Calculated properties

According to DFT-PBE, silver bismuth sulfide (AgBiS2) (R-3m) has a calculated direct band gap of 1.226 eV.

According to DFT-PBE, TaVO5 (P2/m) (ε_biax = +2% in the (001) plane) has a calculated direct band gap of 1.355 eV.

At the DFT-PBE level, Si6GeC5 (P31m) (ε_biax = +1% in the (0001) plane) shows a calculated direct band gap of 1.704 eV.

According to DFT-HSE06, ScGaAl2N4 (Pm) has a calculated direct band gap of 4.674 eV.

According to DFT-PBE, NaLiNb2O6 (R3) (under 12 GPa pressure) has a calculated direct band gap of 3.406 eV.

At the GW (G0W0@PBE) level, B2Al2N3P (Pm) shows a calculated direct band gap of 2.732 eV.

At the DFT (LDA) level, SiCO4 (C2) shows a calculated direct band gap of 4.840 eV.

At the PBE0 level, rock-salt lithium bromide (Fm-3m) shows a calculated direct band gap of 7.103 eV. As measured, it has a band gap of 7.6 eV (NaCl structure).